Crystal	Space group	System	Theory	Remark	Result	experiment
Ru2CoNi3Al6	Cmmm, orthorhombic	(010)-oriented surface, thickness t = 6.2 Å	GGA-PBEsol	doubtful: it includes the strain energy of another functional's geometry	surface energy 2.26 J/m²	-
HfSn2S5Se	P3m1, trigonal	substitutional Sb on the Se site (SbSe), on 1 of 4 sublattice sites	HSEsol	-	largest spin moment on one atom 0.190 μB	-
HfVGe	I4/mmm, tetragonal	(001)-oriented surface, thickness t = 7.2 Å	LDA	-	work function 3.51 eV	-
NiSb2O4	P42/mbc, tetragonal	neutral Cu interstitial defect (Cu_{i}), 28 atoms/cell	mBJ	not the ground state; doubtful: the moment doesn't fit the electron count, so bands are partly filled on this k-mesh	net spin moment of the cell 8.333 μB; largest spin moment on one atom 1.774 μB	-
WMoS2Te2	Cm, monoclinic	2D form, 1 monolayer	rev-vdW-DF2	-	ionization energy 5.27 eV	-
CaCd2As2	P-3m1, trigonal	(11-20)-oriented surface, thickness t = 8.9 Å	PBE+D3	-	calculated band gap 0.40 eV	-
MnS	Fm-3m, cubic	-	LDA	not the ground state	formation energy -0.48 eV per atom	MnS (cubic): formation enthalpy -214.2 kJ/mol (298 K)
ZrCuSi2	P4/nmm, tetragonal	substitutional In on the Si site (InSi) (4-fold site), on 1 of 16 sublattice sites	GGA-PBEsol	-	density of states within about 0.4 eV of the Fermi level 0.388 states/eV per atom	-
MgZn3O4	P3m1, trigonal	substitutional N on the O site (NO) (site 4 of 4), N doping level: 25%	GGA-PBEsol	-	lattice constant a 3.210 Å; lattice constant c 10.52 Å; mean distance from the doped site to its 4 nearest neighbours 1.959 Å; change in volume per atom -0.725 %	-
ZnGaAlO4	Imma, orthorhombic	-	LDA	-	volume 9.7 Å³ per atom	-
MnWO4	P2/c, monoclinic	(001)-oriented surface, thickness t = 7.5 Å	r²SCAN	-	magnetic moment 0.83 μB per atom	-
Ta3Mo2C5	C2/m, monoclinic	-	GGA-PBE	-	density of states within about 0.4 eV of the Fermi level 0.384 states/eV per atom	-
MoSeTe	R3m, rhombohedral	2D form, layer count 4	PET-OMAD-S+D3(BJ) (machine-learned potential)	-	cleavage energy 1.04 J/m²	-
TiMo	Cmmm	(010) surface, 4.6 Å film	MACE-MPA-0 (machine-learned potential)	-	surface energy 2.07 J/m²	-
Hf2MoWO10	Cm, monoclinic	neutral vacancy on the Hf sublattice (VHf) (site 1 of 2), 28-atom cell, chemical potentials of the pure elements	r²SCAN	doubtful: it includes the strain energy of another functional's geometry	formation energy 14.76 eV	-
LaAgO2	P63/mmc, hexagonal	(11-20)-oriented surface, thickness t = 5.8 Å	GGA-PBE	-	ionization energy 3.92 eV	-
ZnO	F-43m, cubic	(110)-oriented surface, thickness t = 11.5 Å	PBE+D4	-	electron affinity 4.92 eV	ZnO (P63mc): electron affinity 4.5 eV
SnHf3O8	Immm	(001) surface, 6.8 Å film	GGA-PBE	doubtful: it includes the strain energy of another functional's geometry	surface energy 0.93 J/m²	-
AgCuAl	Imm2, orthorhombic	(100)-oriented surface, thickness t = 7.6 Å	r2SCAN+rVV10	-	density of states within about 0.2 eV of the Fermi level 0.243 states/eV per atom	-
wurtzite SiC	-	substitutional P on the C site (PC), on 1 of 18 sublattice sites	GGA-PBEsol	-	calculated widest gap near the Fermi level 1.960 eV; calculated gap between filled and empty levels 0.000 eV	undoped SiC (2H, P63mc): band gap 3.33 eV
Ca2Y2CAs2	P-6m2	-	SevenNet-l3i5 (machine-learned potential)	-	shear modulus (Hill average) 22.30 GPa; Young's modulus (Hill average) 59.88 GPa; elastic constant C11 83.24 GPa; elastic constant C12 56.16 GPa; elastic constant C13 41.95 GPa; elastic constant C33 128.1 GPa	-
NaCl-type MgSe	-	-	r²SCAN	-	calculated widest gap near the Fermi level 2.449 eV; calculated gap between filled and empty levels 2.449 eV	MgSe (zinc blende, F-43m): band gap 4.05 eV (300 K)
Bi2Sb4Te9	-	sheet	r²SCAN	-	formation energy -0.16 eV per atom	-
L10 NiPt	P4/mmm	(110) surface, 3.8 Å film	GGA-PBEsol	-	surface energy 2.44 J/m²	-
PtOS	P3m1, trigonal	-	rVV10	-	elastic constant C44 31.20 GPa	-
NbTi3Si4	Pmmm, orthorhombic	neutral vacancy on the Nb sublattice (VNb), 32 atoms/cell	GGA-PBE	-	mean outward shift of the defect site's first shell of neighbours -0.069 Å; largest shift of a host atom 0.101 Å	-
Ga6TeSe3S2	Cm, monoclinic	-	LDA	-	hole mass (harmonic mean over directions) 0.229 m_e	-
ZnSe	-	(110) film, about 8 Å thick, with Te for the outermost Se	HSE	-	calculated band gap 2.61 eV	-
BiScAl2O6	R3, rhombohedral	neutral Li interstitial defect (Li_{i}), 40-atom cell, chemical potentials of the pure elements	GGA-PBE	doubtful: it includes the strain energy of another functional's geometry	formation energy 1.68 eV	-
YInGa4Al2N8	Cm	-	MACE-MPA-0+D3(BJ) (machine-learned potential)	-	bulk modulus 160 GPa	-
W2S3Se	P3m1	As substituting for Se, 1 in 4	LDA	doubtful: it includes the strain energy of another functional's geometry	substitution energy 1.61 eV	-
InGaAsSb	P3m1, trigonal	-	GGA-PBEsol	-	density of states within about 0.2 eV of the Fermi level 0.119 states/eV per atom	-